Simulation summary

Formula; Symmetry; System; Theory; Result
pseudowollastonite-type BaGeO3; C2/c; -; r2SCAN meta-GGA; "phonon cut-off frequency ν_max 869 1/cm; average phonon frequency 331 1/cm; θ_D (from mean phonon frequency) 635 K; widest phononic band gap 214 1/cm; vibrational zero-point energy 61.6 meV atom⁻¹; specific isochoric heat capacity c_v at T = 298 K 0.379 kJ/(kg K)"
CMo2; R-3m; -; r2SCAN meta-GGA; "superconducting T_c for a Coulomb pseudopotential of 0.10 3.4 K; superconducting T_c for a Coulomb pseudopotential of 0.16 1.1 K"
γ-O7Si2Y2; P2_1/c; -; r2SCAN meta-GGA; "mean vibrational wavenumber of the Y sublattice 191 1/cm; mean vibrational wavenumber of the Si sublattice 591 1/cm; mean vibrational wavenumber of the O sublattice 485 1/cm"
As4CdIn4S; R3m; holes; HSE06 + spin-orbit coupling; "S at carrier concentration 1e+18 cm⁻³ and T = 600 K 369 uV/K; S at carrier concentration 1e+19 cm⁻³ and T = 600 K 259 uV/K; S at carrier concentration 1e+20 cm⁻³ and T = 600 K 123 uV/K; S at carrier concentration 1e+21 cm⁻³ and T = 600 K 53 uV/K"
TiVO4; Cm; -; r2SCAN+U; "average on-site IFC (Ti) 333 N/m; average on-site IFC (V) 398 N/m; average on-site IFC (O) 225 N/m"
ScIrO4; P21/c; -; r2SCAN meta-GGA; "mean vibrational wavenumber of the Sc sublattice 255 1/cm; mean vibrational wavenumber of the Ir sublattice 198 1/cm; mean vibrational wavenumber of the O sublattice 457 1/cm"
GeLu2O5; C2/c; 300 K; r2SCAN meta-GGA; "phonon frequency below which 50% of the heat is carried for a grain size of 100 nm 54 1/cm; phonon frequency below which 90% of the heat is carried for a grain size of 100 nm 224 1/cm"
Ca2Cr2O5; Ima2; -; r2SCAN+U; "phonon cut-off frequency ν_max 801 1/cm; average phonon frequency 344 1/cm; θ_D (from mean phonon frequency) 660 K; widest phononic band gap 47 1/cm; vibrational zero-point energy 64.0 meV atom⁻¹; specific isochoric heat capacity c_v at T = 298 K 0.664 kJ/(kg K)"
CdGa4Sb4Se; R3m; -; r2SCAN+rVV10; "d_NN(Ga–Se) 2.44 Å; d_NN(Ga–Sb) 2.63 Å; d_NN(Cd–Se) 2.69 Å"
Ni3Sb4Zr3; I-43d; -; r2SCAN meta-GGA; "F_vib including zero-point energy at 50 K 29 meV atom⁻¹; F_vib including zero-point energy at 100 K 25 meV atom⁻¹; F_vib including zero-point energy at 200 K 6 meV atom⁻¹; F_vib including zero-point energy at 298 K -24 meV atom⁻¹; F_vib including zero-point energy at 600 K -161 meV atom⁻¹; F_vib including zero-point energy at 1000 K -401 meV atom⁻¹"
As2La4O4S5; P1; holes; HSE06 + spin-orbit coupling; "S at carrier concentration 1e+18 cm⁻³ and T = 600 K 709 uV/K; S at carrier concentration 1e+19 cm⁻³ and T = 600 K 510 uV/K; S at carrier concentration 1e+20 cm⁻³ and T = 600 K 311 uV/K; S at carrier concentration 1e+21 cm⁻³ and T = 600 K 106 uV/K"
low-temperature Ag7PS6 argyrodite; -; -; r2SCAN meta-GGA; highest polar longitudinal optical phonon frequency 527 1/cm